[PBEsol on HSE06 geometries] wurtzite gallium mononitride, boron–vacancy complex (B(Ga)–V(Ga)), charge -2, spin 1/2, about C1 symmetry, nucleus: Ga with 4 N at 1.92 to 2.00 Å, 3.26 Å from the atom with the most spin (remark: the isotropic part lacks core polarization): isotropic hyperfine parameter a(⁶⁹Ga) = -4.98 MHz, b(⁶⁹Ga) (axial hf term, A∥ = a + 2b) = 0.49 MHz
[r2SCAN on HSE06 geometries] indium gallium zinc oxide (space group P2/m), vacancy on the gallium sublattice (V(Ga)), Ga and Zn ordered in rows, charge -2, spin 1/2, about Cs symmetry, nucleus: Ga with 5 O at 1.82 to 2.18 Å, 3.92 Å from the atom with the most spin, mean of 2 alike (remark: this charge is never the stable one; a lower, rearranged state exists; the state is in doubt; the isotropic part lacks core polarization; in a test radical the isotropic part was over 25% off the all-electron value): isotropic hyperfine parameter a(⁶⁹Ga) = -8.56 MHz, b(⁶⁹Ga) (axial hf term, A∥ = a + 2b) = 0.63 MHz
[HSE06] β-gallium sesquioxide, zinc-on-gallium substitution (Zn(Ga)), charge 0, spin 1/2, on the Ga site with 4 O at a mean 1.84 Å, about Cs symmetry, nucleus: Ga with 6 O at 1.92 to 2.08 Å, 2.05 Å from the atom with the most spin, mean of 2 alike (remark: the isotropic part lacks core polarization): isotropic hyperfine parameter a(⁶⁹Ga) = -51.3 MHz, b(⁶⁹Ga) (axial hf term, A∥ = a + 2b) = -0.62 MHz
[r2SCAN on HSE06 geometries] zinc-blende GaP (space group F-43m), vacancy of P, charge 0, spin 1/2, about Cs symmetry, nucleus: Ga with 3 P at 2.38 to 2.48 Å, 3.64 Å from the atom with the most spin (remark: this charge is never the stable one; the isotropic part lacks core polarization; in a test radical the isotropic part was over 25% off the all-electron value): isotropic hyperfine parameter a(⁶⁹Ga) = 810 MHz, b(⁶⁹Ga) (axial hf term, A∥ = a + 2b) = 25.6 MHz
[r2SCAN on HSE06 geometries] zinc blende gallium monoarsenide, interstitial carbon (C(i)), charge +1, spin 1/2, about C2v symmetry, nucleus: Ga with 4 As at 2.43 to 2.46 Å, 3.47 Å from the atom with the most spin, mean of 4 alike (remark: the isotropic part lacks core polarization; in a test radical the isotropic part was over 25% off the all-electron value): isotropic hyperfine parameter a(⁶⁹Ga) = 120 MHz, b(⁶⁹Ga) (axial hf term, A∥ = a + 2b) = 9.50 MHz
[DD-PBE0 on HSE06 geometries] alpha-quartz SiO2 (space group P3221), Ga on Si's site next to N on O's site, charge -1, spin 1/2, about C1 symmetry, nucleus: Ga with 3 O at 1.81 Å and 1 N at 1.87 Å, part of the defect, 1.87 Å from the atom with the most spin (remark: the isotropic part lacks core polarization): isotropic hyperfine parameter a(⁶⁹Ga) = -134 MHz, b(⁶⁹Ga) (axial hf term, A∥ = a + 2b) = 4.08 MHz